[ωB97M-V/SMD//B3LYP-D4] aqueous cleavage of the Ge-O bond of GeH(GeH3)2-OH (a cluster model of germanium) by HF2⁻, with 3 extra explicit water molecules and 1 M etchant, via an associative route (remark: this method missed its lab check; no saddle was found, so a constrained structure stands in for it): Gibbs free energy of TS3 (Ge-O bond cleavage) relative to the separated reactants at 25 °C = 24.7 kJ mol⁻¹
[r2SCAN-D4/SMD//B3LYP-D4] aqueous cleavage of the Si-O bond of Si(OH)3-OSi(OH)3 (a cluster model of SiO2) by water (helped by acetic acid), with 3 extra explicit water molecules and 1 M etchant, via an associative route (remark: this method missed its lab check; in ωB97M-V/SMD it lies below a neighboring minimum, so is no barrier from that side): Gibbs free energy of TS3 (Si-O bond cleavage) relative to the separated reactants at 25 °C = 64.0 kJ mol⁻¹
[r2SCAN-D4/SMD//B3LYP-D4] HF-mediated Ga–P bond scission in the GaP model cluster Ga(OH)₂(H₂O)-PH₂ in water, 1 M etchant, 4 more waters treated explicitly, bond from the metal to the incoming group forms first (remark: this method missed its lab check; in ωB97M-V/SMD it lies below a neighboring minimum, so is no barrier from that side; includes the metal's uptake of water; the metal may hold too few waters): Gibbs free energy of TS3 (Ga-P bond cleavage) relative to the separated reactants at 25 °C = -25.7 kJ mol⁻¹
[DLPNO-CCSD(T)/CBS//B3LYP-D4 plus ωB97M-V/SMD solvation] HF-assisted hydrolysis of the Si–O bond in the SiO₂ cluster model SiF₃-OSiH₃ in aqueous solution, with 3 extra explicit water molecules and 1 M etchant, via an associative route (remark: this method missed its lab check; in ωB97M-V/SMD it lies below a neighboring minimum, so is no barrier from that side): Gibbs free energy of TS3 (2 H transfers) relative to the separated reactants at 25 °C = 48.4 kJ mol⁻¹
[r2SCAN-D4/SMD//B3LYP-D4] HF-mediated Ge–O bond scission in the GeO₂ model cluster GeCl₂(OH)-OGeH₃ in water, with 3 extra explicit water molecules and 1 M etchant, via an associative route (remark: this method missed its lab check; the vibrations don't confirm a saddle): Gibbs free energy of TS3 (Ge-O bond cleavage) relative to the separated reactants at 25 °C = 38.4 kJ mol⁻¹
[r2SCAN-D4/SMD//B3LYP-D4] the aqueous cleavage of the Si-N bond of Si(NH2)2(OH)-NHSiH3 (a cluster model of silicon nitride) by HF with H3PO4, 3 further explicit waters, etchant at 1 mol/L, its parts already together, associative path (remark: this method missed its lab check; in ωB97M-V/SMD it lies below a neighboring minimum, so is no barrier from that side): Gibbs free energy of TS3 (2 H transfers) relative to the separated reactants at 25 °C = -83.5 kJ mol⁻¹
[ωB97M-V/C-PCM//B3LYP-D4] HF-mediated Si–Ge bond scission in the SiGe model cluster Si(GeH₃)F₂-GeH₃ in water, with 3 extra explicit water molecules and 1 M etchant, via an associative route (remark: this method missed its lab check; in ωB97M-V/SMD it lies below a neighboring minimum, so is no barrier from that side): Gibbs free energy of TS3 (2 H transfers) relative to the separated reactants at 25 °C = 61.6 kJ mol⁻¹
[PBE0-D3(BJ)/SMD//B3LYP-D4] Si–O bond cleavage in Si(OH)₂F-OSi(OH)₃ (SiO₂ cluster model) by HF with H₃PO₄ in aqueous solution, associative mechanism, 3 additional explicit waters, preformed etchant complex at 1 mol/L (remark: this method missed its lab check; in ωB97M-V/SMD it lies below a neighboring minimum, so is no barrier from that side): Gibbs free energy of TS3 (Si-O bond cleavage) relative to the separated reactants at 25 °C = 38.5 kJ mol⁻¹
[r2SCAN-D4/SMD//B3LYP-D4] wet-etch step in which HF in water breaks the Si-C bond of the SiC or SiCO model cluster Si(OH)₃-CH₂SiH₃, dissociative route in 1 M etchant with 3 extra explicit solvent waters (remark: this method missed its lab check; no saddle was found, so a constrained structure stands in for it): ΔG(separated reactants → TS3, 25 °C) for Si–F formation coupled with 3 H transfers = 127.6 kJ mol⁻¹
[ωB97M-V/SMD//B3LYP-D4] aqueous-phase scission of the silicon–oxygen bond in Si(OH)F₂-OSi(OH)₃ (a molecular model for SiO₂) by the HF₂⁻ ion, with 3 extra explicit water molecules and 1 M etchant, via an associative route (remark: this method missed its lab check; in ωB97M-V/SMD it lies below a neighboring minimum, so is no barrier from that side): ΔG‡ for H transfer via TS3 measured from the separated reactants at 25 °C = -8.0 kJ mol⁻¹, ΔG(isolated reactants → Si–O cleavage TS4) at 25 °C = -10.8 kJ mol⁻¹
[ωB97M-V/SMD//B3LYP-D4] Ga-P bond oxidation in an aqueous medium with Br₂ as the oxidizing agent (GaP represented by a Ga(OH)₂(H₂O)-PH₂ cluster), microsolvated by 3 additional H2O, c(etchant) = 1 mol/L, oxidation in multiple steps (remark: this method missed its lab check; in ωB97M-V/SMD it lies below a neighboring minimum, so is no barrier from that side; the vibrations don't confirm a saddle; includes the metal's uptake of water; the metal may hold too few waters): Gibbs energy of the third transition state relative to the separated reactants (Ga-Br forms and P-Br breaks, 25 °C) = -155.6 kJ/mol
[LC-ωPBE-D3(BJ)/SMD//B3LYP-D4] Si–Si bond scission in Si(SiH₃)F₂-SiH₃ (Si cluster model) by aqueous F⁻ in the presence of NH₄⁺, associative mechanism, 3 additional explicit waters, preformed etchant complex at 1 mol/L (remark: this method missed its lab check; in ωB97M-V/SMD it lies below a neighboring minimum, so is no barrier from that side): Gibbs free energy of TS3 (2 H transfers) relative to the separated reactants at 25 °C = 55.4 kJ mol⁻¹